DFT results

* tetragonal SnInCuSe₄ in I-4, No. 82: r2SCAN+rVV10 elastic tensor component C16 1.0 GPa